{"formula": "rhombohedral Nb₃MoS₇Se", "sg": "R3m", "case": "V_S⁰ (site 1 of 7), pure-element reservoirs, 36-atom supercell", "xc": "rVV10", "formation energy E_f [eV]": 3.3}
{"formula": "TlAsTe2", "sg": "R3m", "case": "neutral Te-on-Tl antisite, 28-atom cell, from the pure elements", "xc": "SevenNet-l3i5 (machine-learned potential)", "formation energy E_f [eV]": 0.6}